DFT results

| compound | space group | method | remark | ΔE<sub>f</sub> [eV atom⁻¹] |
|---|---|---|---|---|
| Na3AsS4 | I-43m | DFT-LDA | - | -0.9 |
| copper tin tungsten selenide Cu<sub>6</sub>SnWSe<sub>8</sub> | F-43m, cubic | r2SCAN meta-GGA | - | -0.4 |
| yttrium scandium silicide YSc<sub>2</sub>Si<sub>4</sub> | Immm, orthorhombic | OFR2 | doubtful: it includes the strain energy of another functional's geometry | -0.7 |
| magnesium gold phosphide MgAu<sub>5</sub>P | P4/mmm, tetragonal | PBEsol+D3(BJ) | - | -0.1 |
| V-Pd-Au compound VPd<sub>2</sub>Au | Cmcm, orthorhombic | r2SCAN meta-GGA | not the ground state | -0.2 |
| BaMg2Au3 | P4/mmm | AM05 | doubtful: it includes the strain energy of another functional's geometry | -0.5 |
| Ge1 Sc2 Te4 | R-3m, rhombohedral | DFT-LDA | - | -0.3 |
| lanthanum selenide La<sub>4</sub>Se<sub>3</sub> | R-3m, rhombohedral | vdW-DF | - | -1.7 |